Simulation summary

Compound, System, Method, Remark, Result
amorphous In-Ga mixed oxide with a molar In-to-Ga ratio of 2:1, "In atom (bonded to 5 O; to 6 O without the defect; 2.09 Å from the defect) at an O vacancy (charge 0; the missing O was bonded to 2 In and 2 Ga; nearest metals In at 1.8 Å, Ga at 1.8 Å, In at 2.1 Å, Ga at 2.3 Å and Ga at 3.7 Å)", HSE06 on r²SCAN geometries, "such values missed their lab check, which had only other elements; a learned potential made the glass; the sign means little, as η is near 1", QCC C_Q for In-115 267 MHz
amorphous In-Zn mixed oxide with a molar In-to-Zn ratio of 5:1, "In atom (bonded to 6 O at 2.07 to 2.63 Å), no defects, quench #4", DFT (r2SCAN), "such values missed their lab check, which had only other elements; a learned potential made the glass", QCC C_Q for In-115 -320 MHz; quadrupolar asymmetry 0.30
amorphous In-Ga mixed oxide with a molar In-to-Ga ratio of 1:2, "In atom (bonded to 5 O; to 6 O without the defect; 3.95 Å from the defect) at interstitial H (charge +1; as a hydroxyl; nearest metals Ga at 2.2 Å, Ga at 2.4 Å, Ga at 2.7 Å, Ga at 2.7 Å and Ga at 2.8 Å)", HSE06 on r²SCAN geometries, "such values missed their lab check, which had only other elements; a learned potential made the glass; includes a lasting rearrangement of the glass", QCC C_Q for In-115 295 MHz
amorphous In-Ga-Zn-O (In:Ga:Zn = 2:3:1), "In atom (bonded to 6 O; 2.57 Å from the defect) at interstitial H (charge -1; as a hydroxyl; nearest metals Zn at 2.3 Å, Zn at 2.4 Å, In at 2.6 Å, Ga at 2.6 Å and Ga at 2.7 Å)", DFT (r2SCAN), "such values missed their lab check, which had only other elements; a learned potential made the glass; metals trap two of the electrons, and in HSE06 such forms are almost never as stable as charge +1; includes a lasting rearrangement of the glass", QCC C_Q for In-115 -115 MHz; quadrupolar asymmetry 0.88
amorphous In-Ga-Zn-O (In:Ga:Zn = 10:1:1), "In atom (bonded to 5 O; 3.03 Å from the defect) at an O vacancy with one H 2.5 Å away (charge -1; as H on metal; the missing O was bonded to 3 In and 1 Ga; the metals nearest to the vacant site are Ga at 1.6 Å, In at 2.1 Å, In at 2.2 Å, In at 2.4 Å and In at 3.6 Å)", LAK on r²SCAN geometries, "such values missed their lab check, which had only other elements; a learned potential made the glass; the structure isn't a minimum in HSE06; metals trap two of the electrons, and in HSE06 such forms are almost never as stable as charge +1", QCC C_Q for In-115 -200 MHz
amorphous In-Zn oxide (In:Zn = 2:1), "In atom (bonded to 6 O; 3.70 Å from the defect) at an O vacancy (charge 0; the missing O was bonded to 2 In and 1 Zn; nearest metals In at 1.5 Å, In at 1.9 Å, Zn at 2.1 Å, Zn at 3.6 Å and In at 3.6 Å)", HSE06 on r²SCAN geometries, "such values missed their lab check, which had only other elements; a learned potential made the glass; includes a lasting rearrangement of the glass", QCC C_Q for In-115 271 MHz
amorphous In-Zn mixed oxide with a molar In-to-Zn ratio of 1:1, "In atom (bonded to 5 O; 3.87 Å from the defect) at an O vacancy with one H 2.3 Å away (charge -1; as H on metal; the missing O was bonded to 1 In and 3 Zn; the metals nearest to the vacant site are In at 1.5 Å, Zn at 1.7 Å, Zn at 1.9 Å, Zn at 2.4 Å and Zn at 3.4 Å)", LAK on r²SCAN geometries, "such values missed their lab check, which had only other elements; a learned potential made the glass; it may ionize in a larger cell; metals trap two of the electrons, and in HSE06 such forms are almost never as stable as charge +1", QCC C_Q for In-115 244 MHz
amorphous In-Ga mixed oxide with a molar In-to-Ga ratio of 3:1, "In atom (bonded to 6 O; 3.54 Å from the defect) at an O vacancy holding one H (charge +1; as H on metal; the missing O was bonded to 3 In and 1 Ga; nearest metals Ga at 2.0 Å, In at 2.1 Å, In at 2.2 Å, In at 2.4 Å and In at 3.6 Å)", LAK on r²SCAN geometries, "such values missed their lab check, which had only other elements; a learned potential made the glass; the sign means little, as η is near 1", QCC C_Q for In-115 210 MHz
amorphous In-Zn mixed oxide with a molar In-to-Zn ratio of 1:3, "In atom (bonded to 6 O at 2.16 to 2.31 Å), no defects, quench #6", DFT (r2SCAN), "such values missed their lab check, which had only other elements; a learned potential made the glass", QCC C_Q for In-115 77 MHz; quadrupolar asymmetry 0.43
amorphous In-Ga-Zn oxide (In:Ga:Zn = 4:1:1), "In atom (with a share of the trapped electrons; neighbours O at 2.18, 2.22, 2.24 and 2.45 Å; nearest metal Ga at 2.68 Å; 1.72 Å from the defect) at an O vacancy holding one H (charge -1; as H on metal; the missing O was bonded to 1 In and 2 Ga; nearest metals Ga at 1.6 Å, In at 1.7 Å, Ga at 2.1 Å, In at 3.5 Å and In at 3.6 Å)", LAK on r²SCAN geometries, "such values missed their lab check, which had only other elements; a learned potential made the glass; it may ionize in a larger cell; metals trap two of the electrons, and in HSE06 such forms are almost never as stable as charge +1", QCC C_Q for In-115 -276 MHz; quadrupolar asymmetry 0.30
amorphous In-Ga-Zn oxide (In:Ga:Zn = 3:1:1), "In atom (bonded to 6 O; 3.53 Å from the defect) at an O vacancy (charge 0; the missing O was bonded to 1 In and 2 Ga; nearest metals In at 1.5 Å, Ga at 1.6 Å, Ga at 2.4 Å, Zn at 2.7 Å and In at 3.4 Å)", HSE06 on r²SCAN geometries, "such values missed their lab check, which had only other elements; a learned potential made the glass", QCC C_Q for In-115 -246 MHz
amorphous In2O3, "In atom (bonded to 5 O at 2.08 to 2.19 Å), no defects, quench #6", DFT (r2SCAN), "such values missed their lab check, which had only other elements; a learned potential made the glass", QCC C_Q for In-115 257 MHz; quadrupolar asymmetry 0.25
amorphous In-Ga-Zn-O (In:Ga:Zn = 2:1:2), "In atom (neighbours O at 2.06, 2.08, 2.10, 2.15 and 2.26 Å; nearest metal Zn at 3.05 Å; 2.67 Å from the defect) at interstitial H (charge +1; as a hydroxyl; nearest metals Zn at 2.5 Å, In at 2.6 Å, In at 2.7 Å, Zn at 2.9 Å and In at 3.1 Å)", LAK on r²SCAN geometries, "such values missed their lab check, which had only other elements; a learned potential made the glass", QCC C_Q for In-115 183 MHz; quadrupolar asymmetry 0.77
amorphous In-Ga mixed oxide with a molar In-to-Ga ratio of 1:1, "In atom (with a share of the trapped electrons; neighbours O at 2.18, 2.20, 2.27 and 2.33 Å; nearest metal Ga at 2.60 Å; 2.45 Å from the defect) at interstitial H (charge -1; as a hydroxyl; nearest metals In at 2.4 Å, Ga at 2.6 Å, In at 2.8 Å, Ga at 3.1 Å and Ga at 3.3 Å)", LAK on r²SCAN geometries, "such values missed their lab check, which had only other elements; a learned potential made the glass; metals trap two of the electrons, and in HSE06 such forms are almost never as stable as charge +1; the sign means little, as η is near 1", QCC C_Q for In-115 -336 MHz; quadrupolar asymmetry 0.85
amorphous In-Ga-Zn-O (In:Ga:Zn = 2:1:1), "In atom (bonded to 5 O; 2.80 Å from the defect) at an O vacancy with one H 2.1 Å away (charge -1; as H on metal; the missing O was bonded to 2 In and 1 Ga; the metals nearest to the vacant site are Ga at 1.5 Å, In at 1.7 Å, In at 2.3 Å, Ga at 3.8 Å and In at 3.9 Å)", LAK on r²SCAN geometries, "such values missed their lab check, which had only other elements; a learned potential made the glass; metals trap two of the electrons, and in HSE06 such forms are almost never as stable as charge +1", QCC C_Q for In-115 -345 MHz
amorphous InGaZnO4 quenched at 3 K/ps, "In atom (bonded to 6 O; 3.10 Å from the defect) at interstitial H (charge -1; as H on metal; nearest metals In at 1.8 Å, Zn at 2.5 Å, Ga at 2.9 Å, In at 3.1 Å and Ga at 3.1 Å)", DFT (r2SCAN), "such values missed their lab check, which had only other elements; a learned potential made the glass; usually not the lowest form at this charge; includes a lasting rearrangement of the glass", QCC C_Q for In-115 -256 MHz; quadrupolar asymmetry 0.81
amorphous In-Ga-Zn oxide (In:Ga:Zn = 1:2:1), "In atom (bonded to 6 O at 2.11 to 2.32 Å), defect-free, quenched sample 6", HSE06 on r²SCAN geometries, "such values missed their lab check, which had only other elements; a learned potential made the glass", QCC C_Q for In-115 -223 MHz
amorphous In-Ga-Zn-O (In:Ga:Zn = 3:2:1), "In atom (bonded to 5 O and 1 H; to 5 O without the defect; 1.85 Å from the defect) at interstitial H (charge -1; as H on metal; nearest metals Zn at 1.8 Å, In at 1.8 Å, In at 2.7 Å, Zn at 3.3 Å and Zn at 3.3 Å)", LAK on r²SCAN geometries, "such values missed their lab check, which had only other elements; a learned potential made the glass; usually not the lowest form at this charge", QCC C_Q for In-115 -293 MHz
amorphous In-Ga-Zn-O (In:Ga:Zn = 5:1:3), "In atom (with a share of the trapped electrons; neighbours O at 2.10, 2.17, 2.21 and 2.33 Å; nearest metal In at 2.90 Å; 1.83 Å from the defect) at an O vacancy with one H 2.5 Å away (charge -1; as H on metal; the missing O was bonded to 3 In and 1 Zn; the metals nearest to the vacant site are In at 1.6 Å, In at 1.8 Å, Zn at 2.7 Å, In at 2.7 Å and In at 3.3 Å)", DFT (r2SCAN), "such values missed their lab check, which had only other elements; a learned potential made the glass; metals trap two of the electrons, and in HSE06 such forms are almost never as stable as charge +1; the sign means little, as η is near 1", QCC C_Q for In-115 -153 MHz; quadrupolar asymmetry 0.95
amorphous In-Zn mixed oxide with a molar In-to-Zn ratio of 1:5, "In atom (bonded to 4 O; 3.70 Å from the defect) at an O vacancy holding two H (charge 0; as two H on metals; the missing O was bonded to 2 In and 2 Zn; nearest metals Zn at 1.9 Å, In at 2.2 Å, In at 2.5 Å, Zn at 2.7 Å and Zn at 3.6 Å)", DFT (r2SCAN), "such values missed their lab check, which had only other elements; a learned potential made the glass", QCC C_Q for In-115 -202 MHz; quadrupolar asymmetry 0.45
amorphous In-Ga-Zn-O (In:Ga:Zn = 1:4:1), "In atom (bonded to 5 O at 2.05 to 2.39 Å), no defects, quench #8", DFT (r2SCAN), "such values missed their lab check, which had only other elements; a learned potential made the glass", QCC C_Q for In-115 -197 MHz; quadrupolar asymmetry 0.47
amorphous In-Ga-Zn-O (In:Ga:Zn = 2:1:3), "In atom (bonded to 6 O; 2.45 Å from the defect) at interstitial H (charge +1; as a hydroxyl; nearest metals Zn at 2.4 Å, Ga at 2.4 Å, In at 2.4 Å, Zn at 2.6 Å and In at 2.7 Å)", DFT (r2SCAN), "such values missed their lab check, which had only other elements; a learned potential made the glass; includes a lasting rearrangement of the glass", QCC C_Q for In-115 -182 MHz; quadrupolar asymmetry 0.87